scalar-relativistic PBE0 run on isolated neutral Li–Zn diatomic system, lowest state found, referenced to the free atoms (remark: not checked against measurements) finished: interaction energy at a separation of 0.3 Å = 750.0 eV, interaction energy at a separation of 0.35 Å = 512.7 eV, interaction energy at a separation of 0.4 Å = 366.4 eV, interaction energy at a separation of 0.45 Å = 271.0 eV, interaction energy at a separation of 0.5 Å = 205.1 eV, interaction energy at a separation of 0.6 Å = 120.8 eV
scalar-relativistic LDA run on isolated neutral Kr–Lu diatomic system, lowest state found, referenced to the free atoms (remark: not checked against measurements) finished: interaction energy at a separation of 1.4 Å = 41.88 eV, interaction energy at a separation of 1.5 Å = 28.66 eV, interaction energy at a separation of 1.6 Å = 19.68 eV, interaction energy at a separation of 1.8 Å = 9.279 eV, interaction energy at a separation of 2 Å = 4.359 eV, interaction energy at a separation of 2.2 Å = 2.012 eV
scalar-relativistic MP2 run on isolated neutral Si–Ba diatomic system, lowest state found, referenced to the free atoms (remark: not checked against measurements) finished: interaction energy at a separation of 2 Å = 2.145 eV, interaction energy at a separation of 2.2 Å = 0.300 eV, interaction energy at a separation of 2.4 Å = -0.392 eV
scalar-relativistic Hartree-Fock run on isolated neutral Al–Te diatomic system, lowest state found, referenced to the free atoms (remark: not checked against measurements) finished: interaction energy at a separation of 0.2 Å = 11804.0 eV, interaction energy at a separation of 0.25 Å = 7290.7 eV, interaction energy at a separation of 0.3 Å = 4864.0 eV, interaction energy at a separation of 0.35 Å = 3387.5 eV, interaction energy at a separation of 0.4 Å = 2392.4 eV, interaction energy at a separation of 0.45 Å = 1731.9 eV
scalar-relativistic LDA run on isolated neutral Li–Mn diatomic system, lowest state found, referenced to the free atoms (remark: not checked against measurements) finished: interaction energy at a separation of 2.2 Å = -0.666 eV, interaction energy at a separation of 2.4 Å = -0.740 eV
scalar-relativistic CCSD(T) run on an isolated pair of neutral K and Sr atoms, lowest electronic state found, relative to the separate atoms (remark: not checked against measurements) finished: interaction energy at a separation of 2.6 Å = 2.135 eV, interaction energy at a separation of 2.8 Å = 1.498 eV, interaction energy at a separation of 3 Å = 1.010 eV, interaction energy at a separation of 3.25 Å = 0.527 eV, interaction energy at a separation of 3.5 Å = 0.214 eV, interaction energy at a separation of 3.75 Å = 0.038 eV
scalar-relativistic Hartree-Fock run on isolated neutral Ca–Co diatomic system, lowest state found, referenced to the free atoms (remark: not checked against measurements) finished: interaction energy at a separation of 1.8 Å = 6.103 eV, interaction energy at a separation of 2 Å = 4.337 eV
scalar-relativistic r²SCAN run on isolated neutral Cd–Xe diatomic system, lowest state found, referenced to the free atoms (remark: not checked against measurements) finished: interaction energy at a separation of 1.4 Å = 57.77 eV, interaction energy at a separation of 1.5 Å = 40.07 eV, interaction energy at a separation of 1.6 Å = 28.16 eV, interaction energy at a separation of 1.8 Å = 14.33 eV, interaction energy at a separation of 2 Å = 7.542 eV, interaction energy at a separation of 2.2 Å = 4.100 eV